DFT results

With PBEsol, we obtain for PbGa2MgN4 [I-42m] an elastic constant C13 of 116.3 GPa, an elastic constant C33 of 212.3 GPa, an elastic constant C44 of 101.1 GPa, a Poisson's ratio (Hill average) of 0.290, a longitudinal speed of sound in a polycrystal of 5.921 km/s and a transverse speed of sound in a polycrystal of 3.221 km/s. Calculations on GaAgPdCa [R3m] with PBEsol yield an elastic constant C13 of 31.95 GPa, an elastic constant C33 of 52.58 GPa, an elastic constant C44 of 21.20 GPa, a Drude plasma energy (mean over directions) of 6.424 eV, a Drude plasma energy (in the basal plane) of 7.212 eV and a Drude plasma energy (along c) of 4.446 eV.